Ti2Nb3Al4 (C2/m); DFT (r2SCAN); mean Bader charge (Ti): 0.96 e; mean Bader charge (Nb): -0.31 e; mean Bader charge (Al): -0.25 e
CoPtZnGa (F4̄3m, #216); DFT (r2SCAN); nearest neighbours (Co–Ga): 2.59 Å; nearest neighbours (Co–Zn): 2.59 Å; nearest neighbours (Pt–Zn): 2.59 Å